First-principles data

ordered K0.5Na0.5InBr2 (space group No. 10) | r2SCAN+rVV10 shifted to the HSE06 gap | index of refraction along b at a wavelength of 589 nm: 2.08 | refractive index n along [100] at λ = 589 nm: 2.08 | refractive index n for 589 nm light polarised normal to (001): 2.12
As2CuLa2O2Rh (space group No. 115) | r2SCAN meta-GGA | calculated energy gap: 0.0 eV
CoCr2Ir (space group No. 123) | r2SCAN meta-GGA | ε_2^inter(0.5 eV): 62 | ε_2^inter(0.75 eV): 50 | ε_2^inter(1 eV): 34 | ε_2^inter(1.25 eV): 31 | ε_2^inter(1.5 eV): 35 | ε_2^inter(2 eV): 28
Ba2CuZn3Ga4 (space group P-4m2) | r2SCAN meta-GGA | cell volume per atom: 22 A^3/atom
BaNiS2 (space group No. 129) | r2SCAN meta-GGA | maximum local spin magnetic moment μ_spin within a sphere: 1.09 μ_B
PScTeY (space group No. 160) | r2SCAN meta-GGA | average Bader charge of Y: 1.69 e | average Bader charge of Sc: 1.65 e | average Bader charge of P: -2.01 e | average Bader charge of Te: -1.33 e
Nb2GaC MAX phase (space group P63/mmc) | r2SCAN meta-GGA | optical reflectivity R at 450 nm: 48 % | optical reflectivity R at 550 nm: 48 % | optical reflectivity R at 633 nm: 47 % | optical reflectivity R at 650 nm: 47 %
Cr2Cu3Pd4 (space group No. 12) | r2SCAN meta-GGA | E_form: -0.1 eV/atom